an isolated S⁰–Cd⁰ atom pair (lowest-energy state found, classical scattering from the repulsive branch, as a function of c.m. collision energy) was studied in scalar-relativistic PBE0 (remark: not checked against measurements), where its momentum-transfer cross section (at 100 eV) equals 3.86 Å², its momentum-transfer cross section (at 300 eV) equals 2.38 Å², its momentum-transfer cross section (at 1000 eV) equals 1.27 Å² and its momentum-transfer cross section (at 3000 eV) equals 0.614 Å².